Calculated properties

Crystal, System, Theory, Remark, Transition level above valence band of orthorhombic HfO2 (+2/+1) [eV]
O vacancy in the interfacial region of orthorhombic HfO₂(100) on amorphous SiO₂, "site in the amorphous SiO₂ film, 4.6 Å off interface 2, CN = 2 (Si)", TASK, one site in one model; a metastable level in HSE06; not converged with the cell's size; the same calculation in HSE06 missed its lab check, 3.37